Simulation summary

bare Ru(0001), reaction Co(CO)3(NO) → Co(CO)3* + NO*, 1.01 nm² cell | r2SCAN+rVV10 (remark: the saddle may be that of another motion) | dTS(Co–N) of the bond cleaved in the reaction: 2.82 Å | lower bound on the saddle-point imaginary frequency: 77 1/cm